DFT results

When a (100) slab of monoclinic B3N2As (C2/m) (16.2 Å thick film) is calculated with DFT-PBE, the surface energy is 0.18 J/m2.

When a (11-20) slab of delafossite PdCoO2 (7.0 Å thick film) is calculated with DFT-PBE (remark: doubtful: it includes the strain energy of another functional's geometry), the surface energy is 1.48 J/m2.

When a (001) slab of orthorhombic ordered W0.5Mo0.5 (Imma) (9.0 Å thick film) is calculated with DFT (LDA) (remark: doubtful: it includes the strain energy of another functional's geometry), the surface energy is 3.45 J/m2.

We ran DFT-PBE on a (010) slab of monoclinic ordered Hf0.5Ti0.5Si (P21/m) (3.7 Å thick film) and found that its surface energy is 1.88 J/m2.

We ran DFT-r2SCAN on a (11-20) slab of hexagonal MnCo (P-6m2) (8.5 Å thick film) (remark: doubtful: it includes the strain energy of another functional's geometry) and found that its surface energy is 3.67 J/m2.

When a (110) slab of tetragonal Co2FeAl (P4/mmm) (8.1 Å thick film) is calculated with EAM (force field), the surface energy is 1.66 J/m2.

We ran DFT-PBE on a (100) slab of tetragonal ordered Ge0.5SiSn0.5C (I-4m2) (3.5 Å thick film) and found that its surface energy is 0.75 J/m2.

We ran PET-OMAD-S (machine-learned potential) on a (001) slab of β-ruthenium tetraphosphide (P-1) (18.5 Å thick film) and found that its surface energy is 1.60 J/m2.

When a (11-20) slab of trigonal ordered Cd0.5Zn0.5Se (P3m1) (6.2 Å thick film) is calculated with DFT-r2SCAN, the surface energy is 0.34 J/m2.

When the (11-20) surface of KO3Cl phase II (R3m) (8.6 Å film) is calculated with SevenNet-0 (machine-learned potential), the surface energy is 0.13 J/m2.

When the (11-20) surface of hcp Y (P63/mmc) (9.0 Å film) is calculated with rev-vdW-DF2 (remark: doubtful: it includes the strain energy of another functional's geometry), the surface energy is 1.16 J/m2.

We ran PBEsol+D3(BJ) on a (100) slab of monoclinic AgAl (P2/m) (3.7 Å thick film) (remark: doubtful: it includes the strain energy of another functional's geometry) and found that its surface energy is 1.56 J/m2.